Calculated properties

crystal  system  theory  remark  net growth per cycle (GPC) of Si at 100 °C [atoms/nm²]  net growth per cycle (GPC) of Ti at 100 °C [atoms/nm²]
thermal ALD of TiSi2 on Si/Ti-terminated C54-TiSi2(131) (axes a < b < c) from Ti(N(CH3)2)3Cp, then SiCl4, then H2  doses: 10 Pa for 2 s then 100 Pa for 10 s then 100 Pa for 10 s, with 5 s purges  a mean-field microkinetic model on r²SCAN+rVV10//rev-vdW-DF2 (worse than guessing on published processes)  this model missed its lab check; the precursor already loosens a ligand as it lands; the model has no sink for the precursor's carbon, so any that stays limits growth; saturation is unsure, as dense layers rebuild the surface; no growth of TiSi2, with solid SiC favoured; that may be false, as this functional puts deposition too far uphill  0.012  0.00